* Ca₂MgRh₃, (101̄0)-oriented film, film thickness ~10 Å, plane indexed on the ordered lattice, Ba replacing the outermost Ca atoms: HSE06 mean density of states in a window of roughly ±0.2 eV centred on E_F 0.482 states/eV per atom
* SrRhZnIn (space group R3m), (11-20) surface, 8.8 Å film: PBEsol mean density of states in a window of roughly ±0.2 eV centred on E_F 0.689 states/eV per atom
* La4YSe5 (space group I4/mmm), (110) surface, 6.0 Å film: PBEsol mean density of states in a window of roughly ±0.2 eV centred on E_F 0.459 states/eV per atom
* NbCu₂ (space group P6/mmm), (112̄0) slab, d_slab = 4.2 Å: HSE06 mean density of states in a window of roughly ±0.2 eV centred on E_F 0.805 states/eV per atom
* Ti3Ru4Al, (100) film, about 9 Å thick ({110} on the underlying cubic axes), with Ag for the outermost Al: PBEsol (remark: doubtful) mean density of states in a window of roughly ±0.2 eV centred on E_F 0.834 states/eV per atom
* NbPtSi (space group Pnma), (010) surface, 3.8 Å film: r2SCAN+SOC mean density of states in a window of roughly ±0.2 eV centred on E_F 0.693 states/eV per atom
* MnRh2Sb (space group I4/mmm), (100) surface, 4.1 Å film: r2SCAN mean density of states in a window of roughly ±0.2 eV centred on E_F 0.579 states/eV per atom, spin polarization near the Fermi level 11.01 %, max. atomic spin moment m_s 4.362 μB
* Co₂Pt₂Cu₃ (space group C2/m): HISS mean density of states in a window of roughly ±0.2 eV centred on E_F 0.246 states/eV per atom, spin polarization near the Fermi level -9.19 %, max. atomic spin moment m_s 2.484 μB
* Mg₃Y₃Cu₂Ga (space group P6̄2m), (101̄0) slab, d_slab = 19.3 Å: LDA mean density of states in a window of roughly ±0.2 eV centred on E_F 0.757 states/eV per atom
* Nb5Mo4Ru (space group P4/mmm), (110) surface, 9.0 Å film: HSE06 mean density of states in a window of roughly ±0.2 eV centred on E_F 0.653 states/eV per atom
* YScPd₂Ga₂ (space group P3̄m1), (112̄0) slab, d_slab = 4.4 Å: r2SCAN mean density of states in a window of roughly ±0.2 eV centred on E_F 0.636 states/eV per atom
* Sc4IrBi2 (space group I4/mcm), (101) surface, 12.3 Å film: PBEsol mean density of states in a window of roughly ±0.2 eV centred on E_F 0.749 states/eV per atom
* ScNi₂B₂C (space group I4/mmm), (100) slab, d_slab = 5.0 Å: LDA mean density of states in a window of roughly ±0.2 eV centred on E_F 0.637 states/eV per atom
* WSTe (space group F4̄3m), (110) slab, d_slab = 9.0 Å: HSE06 mean density of states in a window of roughly ±0.2 eV centred on E_F 0.239 states/eV per atom
* La₂GaTe (space group Cmcm), (001) slab, d_slab = 8.7 Å: mBEEF mean density of states in a window of roughly ±0.2 eV centred on E_F 0.805 states/eV per atom
* AlB2 (space group P6/mmm), (10-11) surface, 6.1 Å film: r2SCAN mean density of states in a window of roughly ±0.2 eV centred on E_F 0.270 states/eV per atom
* Co₄Pt (space group I4/m), (110) slab, d_slab = 12.0 Å: r2SCAN mean density of states in a window of roughly ±0.2 eV centred on E_F 0.869 states/eV per atom, spin polarization near the Fermi level -69.45 %, max. atomic spin moment m_s 2.141 μB
* Ta₄Mo, (100)-oriented film, around 11 Å thick, {210} surface in the parent cubic setting, substitutional Nb on the outermost Ta sites: vdW-DF2 mean density of states in a window of roughly ±0.2 eV centred on E_F 1.068 states/eV per atom
* Mn2Hg5 (space group P4/mbm), (100) surface, 9.7 Å film: r2SCAN+rVV10 mean density of states in a window of roughly ±0.2 eV centred on E_F 0.412 states/eV per atom, spin polarization near the Fermi level -18.86 %, max. atomic spin moment m_s 4.299 μB
* V₂Te₃ (space group C2/m), 2D form, 2L: HSE06+D3(BJ) mean density of states in a window of roughly ±0.2 eV centred on E_F 0.310 states/eV per atom
* SnAs (space group P6₃/mmc), (101̄0) slab, d_slab = 10.3 Å: r2SCAN+D3(BJ) (remark: doubtful) mean density of states in a window of roughly ±0.2 eV centred on E_F 0.393 states/eV per atom
* LuPtSn (space group P6̄2m), (101̄0) slab, d_slab = 12.8 Å: HISS mean density of states in a window of roughly ±0.2 eV centred on E_F 0.407 states/eV per atom
* SrAl₂H₂ (space group P3̄m1), (112̄0) slab, d_slab = 13.5 Å: r2SCAN mean density of states in a window of roughly ±0.2 eV centred on E_F 0.255 states/eV per atom
* SrVCoP₂ (space group I4̄m2), (100) slab, d_slab = 7.6 Å: HLE17 mean density of states in a window of roughly ±0.2 eV centred on E_F 0.548 states/eV per atom, spin polarization near the Fermi level -14.68 %, max. atomic spin moment m_s 2.329 μB
* VCu₂ (space group I4/mmm), (110) slab, d_slab = 8.8 Å: HISS mean density of states in a window of roughly ±0.2 eV centred on E_F 0.500 states/eV per atom
* Co₄Ga₃Al (space group P4/mmm), (110) slab, d_slab = 10.0 Å: r2SCAN mean density of states in a window of roughly ±0.2 eV centred on E_F 0.549 states/eV per atom
* Nb₃WMo₂, (001)-oriented film, around 14 Å thick, {110} surface in the parent cubic setting, substitutional Co on the outermost Mo sites: PBEsol (remark: doubtful) mean density of states in a window of roughly ±0.2 eV centred on E_F 0.847 states/eV per atom
* Ir₃ZnGa₂ (space group P4/mmm): HSE06 mean density of states in a window of roughly ±0.2 eV centred on E_F 0.152 states/eV per atom
* Ti₃MoCo₂ (space group P4/mmm), (101) slab, d_slab = 5.7 Å: HSE06 mean density of states in a window of roughly ±0.2 eV centred on E_F 0.620 states/eV per atom
* OsAl, (110)-oriented film, around 11 Å in thickness: HSE06 mean density of states in a window of roughly ±0.2 eV centred on E_F 0.726 states/eV per atom
* LaCoPO (space group P4/nmm), (100) surface, 3.9 Å film: LDA (remark: doubtful) mean density of states in a window of roughly ±0.2 eV centred on E_F 0.545 states/eV per atom
* HfTa₃Si₂ (space group Fmm2), (110) slab, d_slab = 8.8 Å: HISS+SOC mean density of states in a window of roughly ±0.2 eV centred on E_F 0.431 states/eV per atom